{"compound": "tetragonal AgF2H4Sb", "space_group": "I4/mmm", "method": "HSE06", "density of states within about 0.4 eV of the Fermi level [states/eV per atom]": 0.063}
{"compound": "rhombohedral PdCuF6 (palladium copper fluoride)", "space_group": "R-3", "system": "Ni substituting for Cu (Ni(Cu)), on 1 of 4 sublattice sites", "method": "BEEF-vdW", "density of states within about 0.4 eV of the Fermi level [states/eV per atom]": 0.311, "spin polarisation near the Fermi level [%]": -90.13, "net spin moment of the cell [μB]": 4.997, "largest spin moment on one atom [μB]": 1.615}
{"compound": "TaNi3", "space_group": "Pm-3n", "system": "neutral Ta-on-Ni antisite, 32-atom cell", "method": "PBEsol", "density of states within about 0.4 eV of the Fermi level [states/eV per atom]": 0.697}
{"compound": "orthorhombic Ti-Pd compound Ti2Pd", "space_group": "Fmmm", "method": "r²SCAN", "density of states within about 0.4 eV of the Fermi level [states/eV per atom]": 0.692}
{"compound": "tetragonal CaIrFeGe2 (calcium iridium iron germanide)", "space_group": "I-4m2", "system": "Sc substituting for Ca (Sc(Ca)), on 1 of 5 sublattice sites", "method": "HSE06", "density of states within about 0.4 eV of the Fermi level [states/eV per atom]": 0.331, "spin polarisation near the Fermi level [%]": 25.80, "net spin moment of the cell [μB]": 16.93, "largest spin moment on one atom [μB]": 3.273}
{"compound": "rhombohedral MoCo3Ge4 (molybdenum cobalt germanide)", "space_group": "R3", "method": "PBEsol", "density of states within about 0.4 eV of the Fermi level [states/eV per atom]": 0.863, "spin polarisation near the Fermi level [%]": -4.29, "largest spin moment on one atom [μB]": 0.120}
{"compound": "tetragonal MgIn5Se8 (magnesium indium selenide)", "space_group": "I-4m2", "system": "neutral N at an interstitial site (N(i)), calculated in a cell of 28 atoms", "method": "HSE12s", "density of states within about 0.4 eV of the Fermi level [states/eV per atom]": 0.120}
{"compound": "tetragonal CLa5Se4", "space_group": "I4", "system": "Te substituting for Se (Te(Se)), on 1 of 12 sublattice sites", "method": "PBEsol", "density of states within about 0.4 eV of the Fermi level [states/eV per atom]": 0.470}
{"compound": "tetragonal Mo5Si3", "space_group": "I4/mcm", "system": "Ge substituting for Si (next to 8 Mo and 2 Si), 1 in 18", "method": "r²SCAN", "density of states within about 0.4 eV of the Fermi level [states/eV per atom]": 0.611}
{"compound": "tetragonal Hf-Ta-Au compound Hf2TaAu", "space_group": "P4/mmm", "method": "vdW-DF3-opt1", "density of states within about 0.4 eV of the Fermi level [states/eV per atom]": 0.919}
{"compound": "trigonal Sc-Rh-In-Sn compound Sc3RhIn3Sn2", "space_group": "P31m", "system": "neutral Rh-on-Sc antisite defect (Rh(Sc)), calculated in a cell of 27 atoms", "method": "MS0", "density of states within about 0.4 eV of the Fermi level [states/eV per atom]": 0.378}
{"compound": "tetragonal Mg-Ta-Ir compound MgTaIr2", "space_group": "P4/mmm", "system": "neutral missing Ta atom (v(Ta)), calculated in a cell of 32 atoms", "method": "HSE06", "density of states within about 0.4 eV of the Fermi level [states/eV per atom]": 0.305}
{"compound": "rhombohedral Au3In3Sb (gold indium antimonide)", "space_group": "R-3", "system": "Pb substituting for In (Pb(In)), on 1 of 12 sublattice sites", "method": "PBEsol", "density of states within about 0.4 eV of the Fermi level [states/eV per atom]": 0.371}
{"compound": "monoclinic Ti-Fe-Co compound Ti12FeCo3", "space_group": "C2/m", "method": "optPBE-vdW", "density of states within about 0.4 eV of the Fermi level [states/eV per atom]": 1.258}
{"compound": "Y8Ru", "space_group": "P-62m", "system": "neutral Y vacancy (11-fold site), 27-atom cell", "method": "r²SCAN", "density of states within about 0.4 eV of the Fermi level [states/eV per atom]": 1.263}
{"compound": "rhombohedral As3SbTe4Y8", "space_group": "R-3m", "method": "PBEsol", "density of states within about 0.4 eV of the Fermi level [states/eV per atom]": 0.365}
{"compound": "Fe2Pt4Ni3", "space_group": "C2/m", "method": "PBEsol", "density of states within about 0.4 eV of the Fermi level [states/eV per atom]": 1.081, "spin polarisation near the Fermi level [%]": -31.32, "largest spin moment on one atom [μB]": 2.972}
{"compound": "tetragonal Cr-Co-Ni compound CrCo2Ni9", "space_group": "P4/mmm", "system": "Sn substituting for Cr (Sn(Cr)), on 1 of 4 sublattice sites", "method": "PBEsol", "density of states within about 0.4 eV of the Fermi level [states/eV per atom]": 1.380, "spin polarisation near the Fermi level [%]": -41.12, "net spin moment of the cell [μB]": 36.47, "largest spin moment on one atom [μB]": 1.797}
{"compound": "rhombohedral Ta-Cr-Mn compound Ta2CrMn3", "space_group": "R-3m", "system": "W substituting for Ta (W(Ta)), on 1 of 8 sublattice sites", "method": "r2SCAN+rVV10", "remark": "doubtful", "density of states within about 0.4 eV of the Fermi level [states/eV per atom]": 0.741, "spin polarisation near the Fermi level [%]": 20.44, "net spin moment of the cell [μB]": 18.77, "largest spin moment on one atom [μB]": 2.296}
{"compound": "Ba2Ru7O18", "space_group": "P-1", "method": "r2SCAN+D3(BJ)-ATM", "remark": "doubtful", "density of states within about 0.4 eV of the Fermi level [states/eV per atom]": 0.339, "spin polarisation near the Fermi level [%]": -14.57, "largest spin moment on one atom [μB]": 1.280}
{"compound": "Sc4SiSe3", "space_group": "I4/mmm", "method": "PBEsol", "density of states within about 0.4 eV of the Fermi level [states/eV per atom]": 0.397}
{"compound": "trigonal ordered Sn0.5Ge1.5C", "space_group": "P3m1", "method": "WC", "density of states within about 0.4 eV of the Fermi level [states/eV per atom]": 0.159}
{"compound": "hexagonal Sc5Si3 (scandium silicide)", "space_group": "P63/mcm", "method": "optB88-vdW", "density of states within about 0.4 eV of the Fermi level [states/eV per atom]": 0.684}
{"compound": "tetragonal Pd-Cu-Au compound PdCuAu6", "space_group": "I4/mmm", "method": "r²SCAN", "density of states within about 0.4 eV of the Fermi level [states/eV per atom]": 0.331}